Computed values

With RPBE//rev-vdW-DF2, we obtain for the reaction Ru(Me-amd)2(CO)2* → Ru(Me-amd)(CO)2* + Me-amd* on Ru(10-15) precovered with 11.8 H per nm² (1.69 nm² cell, Me-amd: N,N'-dimethylacetamidinate) (remark: the barrier may be far too high, as the path may not begin at the reactant's lowest pose; the saddle has no imaginary mode on a rigid slab; it binds differently on the clean surface) a change in apparent activation energy relative to the clean surface, both measured from the gas phase of 2.30 eV.